Simulation summary

1. orthorhombic CoNiSn₂ in Pmma, no. 51: r²SCAN net magnetic moment μ 0.27 Bohr magnetons per atom
2. monoclinic MnFePd₃Co₃ in P2/m, no. 10, (010) in-plane biaxial strain of +4.5%, no out-of-plane cell relaxation: GGA-PBEsol net magnetic moment μ 1.62 Bohr magnetons per atom
3. VCl₃, two-dimensional structure: r²SCAN (remark: not the ground state) net magnetic moment μ 0.00 Bohr magnetons per atom
4. cubic CrMn₂Sn in Fm3̄m, no. 225, same cell size and shape as WMn₂Sn: revPBE (remark: doubtful: the cells may be in different spin or electronic states, so their differences needn't come from the stated change) net magnetic moment μ 0.27 Bohr magnetons per atom
5. orthorhombic TiTaO₄ in Cmmm, no. 65, biaxially strained by -0.5% in the (100) plane: DFT-LDA net magnetic moment μ 0.00 Bohr magnetons per atom
6. Fe4Ta4Si7 in I4/mmm: GGA-PBE net magnetic moment μ 0.00 Bohr magnetons per atom
7. orthorhombic V₅CrO₉F₃ in Amm2, no. 38: PBE+U net magnetic moment μ 0.56 Bohr magnetons per atom
8. monoclinic Co₅Al₃O₉F in Pm, no. 6: PBE+U net magnetic moment μ 0.17 Bohr magnetons per atom